monoclinic ReK2I2Br4 (C2/m) by r2SCAN+rVV10 -> mean electron mass 3.30 electron masses
orthorhombic ZrCl4 (Pca21) by r2SCAN+rVV10 -> mean electron mass 4.90 electron masses
orthorhombic LiLuC2N4 (Pbcn) by r2SCAN -> mean electron mass 1.40 electron masses
orthorhombic Na2Rb2SiO4 (Pbca) by r2SCAN -> mean electron mass 0.48 electron masses
monoclinic EuRbPS4 (P21/m) by r2SCAN+rVV10 -> mean electron mass 0.83 electron masses
triclinic C10H15Cl (P-1) by r2SCAN+rVV10 -> mean electron mass 0.96 electron masses
PtS2 (R-3m) by r2SCAN+rVV10 -> mean electron mass 0.43 electron masses
orthorhombic NpLi5N4 (Immm) by r2SCAN -> mean electron mass 4.80 electron masses
Ba5P2O2 (Ima2) by r2SCAN+rVV10 -> mean electron mass 0.43 electron masses
triclinic NbTi8AlCa10Si10O50 (P-1) by r2SCAN -> mean electron mass 2.10 electron masses
monoclinic TcSr2K3O6 (C2/m) by r2SCAN -> mean electron mass 47.00 electron masses
rhombohedral In2MgN2 (R-3m) by r2SCAN -> mean electron mass 0.10 electron masses